{"compound": "amorphous SiBCN (hydrogen content 8 at.%, cell composition Si₂₈B₂₄N₅₄C₈H₁₀)", "system": "reaction Si-C + NH3 → Si-NH2 + H-C of one molecule with one Si-C bond, at a typical Si–C linkage of 1.82 Å, target Si bonded to 3 N and 1 C, leaving C to 2 B and 2 Si, with Si–C–X angles of 104°, 111° and 119°", "method": "r2SCAN+rVV10", "remark": "the glass is a bond-switching model; other bonds change too; this glass's gap and easiest reactions may be those of defects", "ΔZPE of the pre-reaction complex (vs. free molecule + bare glass) [eV]": 0.27, "zero-point energy correction to the transition-state energy relative to the free gas and the empty glass [eV]": 0.08, "change in zero-point energy on reaction (from the free molecule and the empty glass) [eV]": 0.24}